crystal	system	method	remark	interlayer binding energy (per interface) [meV/Å²]
a 5-layer stack of WSe2 in AbA CaC AbA CaC AbA stacking	sites lettered from the bottom, anions in capitals	optB86b-vdW	not checked against measurements; sensitive to the choice of valence shells	24.82